Simulation summary

amorphous SiO2 with 4.1 Si-CH3 per nm², etch step (*O)2Si(CH3)2 + HF(g) + NH3(g) → (*O)2SiF(CH3) + CH4(g) + NH3(g) (HF replacing CH3, with NH3 as the proton's relay), at the Si that starts bonded to O at 1.64, O at 1.65, C at 1.84 and C at 1.85 Å, whose 1.84 Å bond breaks, 1.45 nm² cell by HSE06-D3(BJ)//r²SCAN+rVV10 with a ωB97M-V cluster correction (remark: not checked against measurements; one patch of a glass that a learned potential made; one site of one small amorphous model) -> pre-reaction coadsorption energy of the two molecules (negative values indicate binding) -1.13 eV
β-Si3N4(0001) with NH2 and NH coverages of 6.0 and 6.0 nm⁻², etch step (*N)2(*NH)SiBr + HF(g) + H2O(g) → (*N)2SiBrF···*NH2 + H2O(g) (HF adding across the Si-N back bond (to *NH), with H2O as the proton's relay), simulation box with 1.50 nm² in-plane area by HSE06-D3(BJ)//r²SCAN+rVV10 with a CCSD(T) cluster correction (remark: not checked against measurements; a proton is already shared or passed in the adsorbed state) -> pre-reaction coadsorption energy of the two molecules (negative values indicate binding) -1.17 eV